Simulation summary

Within r²SCAN+rVV10, Ra1 S4 Si1 Sr1 [P21/m] is found to have a mean Bader charge (Ra) of 1.57 e, a mean Bader charge (Sr) of 1.56 e, a mean Bader charge (Si) of 2.71 e and a mean Bader charge (S) of -1.46 e. Within r²SCAN+rVV10 shifted to the HSE06 gap, K1 S2 Tb1 [R-3m] is found to have a refractive index at long wavelengths of 2.16, an electronic permittivity of 4.65, a refractive index at 589 nm of 2.25, a birefringence at long wavelengths of 0.104, a birefringence at 589 nm of 0.131 and a Abbe number of 16. Within r²SCAN+rVV10, C7H14BiNO2S2 [P21] is found to have a bulk over shear modulus of 2.02, a longitudinal sound speed of 2.97 km/s, a transverse sound speed of 1.62 km/s, a mean sound speed of 1.81 km/s, a Debye temperature of 249 K and a minimum lattice thermal conductivity of 0.74 W/(m K). Within DFT-r2SCAN, Ir5 Nb1 V4 [P4/mmm] is found to have a states at the Fermi level per eV per atom of its element (Nb 4d) of 0.78, a states at the Fermi level per eV per atom of its element (V 3d) of 1.09 and a states at the Fermi level per eV per atom of its element (Ir 5d) of 0.36.